Simulation summary

With r2SCAN ΔSCF on r2SCAN+rVV10 geometries, we obtain for a C atom (bonded to 3 H and C; 0.2 Å above the adsorbate-free surface's top heavy atom; one of 2 alike) of intact adsorbed InEt3 on bare non-crystalline InGaZnO4 (coverage 0.86 × 10¹⁴ cm⁻²) (remark: its lab check passed, but had no case like this; one small patch, and a learned potential made the glass; at best metastable, as a reacted form is lower) a C 1s core ionization energy (relative to the vacuum level of the surface with no adsorbate, calibrated using one experimental peak) of 290.15 eV.
With r2SCAN+rVV10, we obtain for the reaction Ru(EtCp)2 → C14H17Ru* + H* (by C-H scission; Ru(EtCp)2 = bis(ethylcyclopentadienyl)ruthenium) on clean (111) facet of Cu (0.88 nm² surface unit cell) (remark: not checked against measurements) a ΔE_rxn (separated reactants → adsorbed products) of -1.02 eV.
With HSE06, we obtain for polar o-ZrO2 with 9.38% of the cations replaced by Ce (relaxed lattice parameters and positions (zero stress), one Zr29Ce3O64 SQS, no configurational averaging) (remark: not checked against measurements) a mean electronic dielectric constant of 4.77.
Calculations on substitutional tin on the arsenic site (SnAs) in zinc-blende InAs (F-43m, no. 216) (defect charge -1, carrier-phonon scattering not included) with r2SCAN + T-matrix and Boltzmann transport (remark: this method missed its lab check on dopants that give free carriers; the defect's scattering is probably a little low; the host's gap nearly or wholly closes in this functional) yield a lattice thermal conductivity at 300 K for a defect concentration of 1 × 10¹⁷ cm⁻³ of 24.2 W/(m·K), a κL at 300 K with 1 × 10¹⁸ defects/cm³ of 24.0 W/(m·K), a lattice thermal conductivity at 300 K for a defect concentration of 1 × 10¹⁹ cm⁻³ of 22.5 W/(m·K), a lattice thermal conductivity κL (300 K, 1e20 defects/cm³) of 16.9 W/(m·K) and a phonon heat conductivity for 1 × 10²¹ defects per cubic centimeter at 300 K of 9.48 W/(m·K).
With rev-vdW-DF2, we obtain for CH3NCH2 adsorbed on Si-terminated hexagonal MoSi2(10-11) (remark: this method missed its lab check) an E_ads (negative if bound) of -1.97 eV and a formation energy referenced to gas-phase CH4, NH3 and H2 of 1.14 eV.
Calculations on vacant O site near the boundary between non-crystalline HfO2 and non-crystalline InGaZn4O7 (0.6 Å into the amorphous InGaZn4O7 from interface 1, total charge 0, reaction: the O vacancy + H2 → 2 H on its cations) with RPBE (remark: one path at one site in one model; the H2 is bound to the site; not checked against measurements) yield an ETS relative to neutral site + H2(g) of 1.93 eV.
With transition-state theory on r2SCAN+rVV10, we obtain for the reaction O-H* + RuO4 → O-RuO3(OH)* on Cu2O(100) with 5.6 bridging OH/nm² (model of native copper oxide) (1.43 nm² supercell, gas pressure 10 Pa) (remark: this method missed its lab check on sticking probabilities; a lower path may exist; a structure isn't fully relaxed; an electron probably moves on adsorption; the path was followed in a higher electronic state; the product can fall back, so it assumes a further step that takes 1 s) a log10 of the net turnover frequency in s⁻¹ at 150 °C, neglecting competing reactions of -4.8, a log10 of the net turnover frequency in s⁻¹ at 250 °C, neglecting competing reactions of -4.2, a log10 of the net turnover frequency in s⁻¹ at 350 °C, neglecting competing reactions of -3.8 and a log10 of the net turnover frequency in s⁻¹ at 450 °C, neglecting competing reactions of -3.5.
Calculations on the aqueous [Co(CH2N5)2(H2O)4] complex (octahedral, quartet, ligand bound by 2 ring N; ligand, in any protonation state: 5-aminotetrazolate) with B3LYP-D4/C-PCM with 12 explicit outer waters yield an average Co–N(ring) bond length of 2.119 Å, a Co–water bond distance (avg.) of 2.178 Å, a number of solute–H···OH₂ hydrogen bonds to the outer waters of 7 and a number of H-bonds accepted by the solute from the outer waters of 8.